Task: estimate the r2SCAN+rVV10 result for cesium antimonide (Cs$_{3}$Sb$_{2}$) (space group C2/c).
Answer: mean Bader basin volume (Cs) 42.0 Å³ and mean Bader basin volume (Sb) 55.9 Å³

Task: estimate the DFT-r2SCAN result for the La-Y-Pd compound LaYPd$_{3}$ (space group Cmcm).
Answer: mean Bader basin volume (La) 22.0 Å³, mean Bader basin volume (Y) 15.9 Å³ and mean Bader basin volume (Pd) 25.0 Å³

Q: What does DFT-r2SCAN give for BeLi$_{2}$GeS$_{4}$ (space group I$\bar{4}$)?
A: The mean Bader basin volume (Li) is 3.6 Å³, the mean Bader basin volume (Be) is 2.0 Å³, the mean Bader basin volume (Ge) is 12.8 Å³ and the mean Bader basin volume (S) is 31.2 Å³.

Task: estimate the DFT-r2SCAN result for the Y-Mg-Pt compound Y$_{11}$Mg$_{9}$Pt$_{4}$ (space group Cmmm).
Answer: mean Bader basin volume (Y) 20.7 Å³, mean Bader basin volume (Mg) 24.1 Å³ and mean Bader basin volume (Pt) 39.4 Å³

Q: What does DFT-r2SCAN give for the Ni-Ga compound NiGa$_{5}$ (space group I4/mcm)?
A: The mean Bader basin volume (Ni) is 13.5 Å³ and the mean Bader basin volume (Ga) is 16.2 Å³.

Q: What does DFT-r2SCAN give for YFe3Co2 (space group P6/mmm)?
A: The mean Bader basin volume (Y) is 14.7 Å³, the mean Bader basin volume (Fe) is 14.4 Å³ and the mean Bader basin volume (Co) is 14.6 Å³.

Task: estimate the DFT-r2SCAN result for Sr2IrCuIn4 (space group Amm2).
Answer: mean Bader basin volume (Sr) 19.9 Å³, mean Bader basin volume (Ir) 27.9 Å³, mean Bader basin volume (Cu) 19.9 Å³ and mean Bader basin volume (In) 26.7 Å³

Task: estimate the DFT-r2SCAN result for LaCu2AlSi (space group P4/nmm).
Answer: mean Bader basin volume (La) 21.1 Å³, mean Bader basin volume (Cu) 18.4 Å³, mean Bader basin volume (Al) 12.6 Å³ and mean Bader basin volume (Si) 18.5 Å³

Q: What does DFT-r2SCAN give for Ru2ZrIn (space group Fm-3m)?
A: The mean Bader basin volume (Ru) is 19.3 Å³, the mean Bader basin volume (Zr) is 12.7 Å³ and the mean Bader basin volume (In) is 15.7 Å³.

Q: What does r2SCAN+rVV10 give for Ca$_{6}$As$_{2}$N (space group P2$_{1}$/c)?
A: The mean Bader basin volume (Ca) is 17.5 Å³, the mean Bader basin volume (As) is 46.4 Å³ and the mean Bader basin volume (N) is 20.9 Å³.

Q: What does DFT-r2SCAN give for strontium rhodium arsenide (SrRhAs) (space group I4$_{1}$md)?
A: The mean Bader basin volume (Sr) is 18.4 Å³, the mean Bader basin volume (Rh) is 24.5 Å³ and the mean Bader basin volume (As) is 25.1 Å³.

Q: What does r2SCAN+rVV10 give for sodium lanthanum plutonium selenide (Na$_{2}$LaPuSe$_{4}$) (space group P2/m)?
A: The mean Bader basin volume (Na) is 9.8 Å³, the mean Bader basin volume (La) is 21.8 Å³, the mean Bader basin volume (Pu) is 21.7 Å³ and the mean Bader basin volume (Se) is 38.7 Å³.

Q: What does DFT-r2SCAN give for BaAuGa2Sn (space group I4mm)?
A: The mean Bader basin volume (Ba) is 26.9 Å³, the mean Bader basin volume (Au) is 27.9 Å³, the mean Bader basin volume (Ga) is 19.8 Å³ and the mean Bader basin volume (Sn) is 29.3 Å³.

Task: estimate the DFT-r2SCAN result for the V-Cr-Al compound VCr$_{4}$Al (space group F$\bar{4}$3m).
Answer: mean Bader basin volume (V) 11.2 Å³, mean Bader basin volume (Cr) 13.5 Å³ and mean Bader basin volume (Al) 9.0 Å³

Q: What does r2SCAN+rVV10 give for C$_{26}$H$_{32}$N$_{2}$O$_{8}$ (space group P$\bar{1}$)?
A: The mean Bader basin volume (C) is 8.2 Å³, the mean Bader basin volume (H) is 5.8 Å³, the mean Bader basin volume (O) is 17.0 Å³ and the mean Bader basin volume (N) is 14.3 Å³.

Task: estimate the DFT-r2SCAN result for the V-Mn-Ni compound VMn$_{2}$Ni$_{9}$ (space group P4/mmm).
Answer: mean Bader basin volume (V) 9.0 Å³, mean Bader basin volume (Mn) 10.1 Å³ and mean Bader basin volume (Ni) 11.6 Å³